Formula; Method; Initial-state Sn-H bond length for the ligand that is lost [Å]; Total Mayer-Wiberg bond order to the leaving ligand; Relaxed force constant (1/compliance constant) of the scissile bond [N/m]; net charge on the dissociating ligand in the undissociated reactant from Bader analysis [e]; De to unrelaxed fragments [kJ mol⁻¹]
gas-phase reaction SnH3 → SnH2 + H; PBE0-D3(BJ); 1.716; 0.96; 209; -0.34; 241